[r²SCAN+rVV10 with HSE06 band edges] Mg2TeS (P3m1), interstitial Mg, in the growth that favours it most (remark: further charges may be stable): formation energy (EF = Eg/2) = 0.72 eV
[r²SCAN+rVV10 with HSE06 band edges] rhombohedral RhTe6I3 (R-3c), substitutional F impurity at the I site, in equilibrium with the phases into which the crystal would decompose: formation energy (EF = Eg/2) = 0.64 eV
[r²SCAN with HSE06 band edges] trigonal BiB2O4F (P32), substitutional S impurity at the F site, in the growth that favours it most: formation energy (EF = Eg/2) = 2.06 eV
[r²SCAN with HSE06 band edges] Mg3ZnO4 (Cm), Cl on O's site, site 2a at 0.3 0 0.3, in the growth that favours it most: formation energy (EF = Eg/2) = 0.22 eV